Formula, Symmetry, System, Theory, Remark, max. power factor/τ (T = 300 K) [×10¹⁰ W/(m K² s)], max. power factor/τ (T = 600 K) [×10¹⁰ W/(m K² s)], max. power factor/τ (T = 900 K) [×10¹⁰ W/(m K² s)]
Ba2ZnSbP, P21/m, electrons, r²SCAN+SOC, "The undoped crystal's own electrons and holes change the coefficient by 10 μV/K or more up to 10¹⁸ per cm³ at 600 K and up to 10¹⁹ at 900 K, and the second set's often at heavier doping and lower temperature too. Those values, of which some even have their sign reversed, hang on the gap, and on giving electrons and holes the same relaxation time. r2SCAN usually makes a gap too narrow. HSE06 gives these bands a gap of 0.92 eV", 17, 37, 50
monoclinic Ag2CdSSiTe3, No. 8, electrons in the conduction band, r²SCAN+SOC, "The undoped crystal's own electrons and holes change the coefficient by 10 μV/K or more up to 10¹⁸ per cm³ at 900 K, and the second set's often at heavier doping and lower temperature too. Those values hang on the gap, and on giving electrons and holes the same relaxation time. r2SCAN usually makes a gap too narrow. HSE06 gives these bands a gap of 1.13 eV", 3.4, 13, 26
monoclinic Cu2S3Si, -, free holes, HSE06+SOC, -, 6.1, 22, 38
clinopyroxene GeMgO3, No. 15, free holes, r²SCAN+SOC, -, 15, 33, 38